Simulation summary

compound  space group  case  theory  density of states within about 0.2 eV of the Fermi level [states/eV per atom]  spin polarisation near the Fermi level [%]  largest spin moment on one atom [μB]
Sn2VS4Se2  C2/m  cell parameters taken from TaSn2S4Se2  vdW-DF  0.597  59.47  1.263